HSE06 gives the (001) Ti4Pd surface [I4/mmm, no. 139] (d_slab = 8.5 Å) a WF of 3.18 eV.

HSE06 predicts that the (110) surface of La4CuZn [P4/mmm] (5.2 Å film) has a WF of 2.82 eV.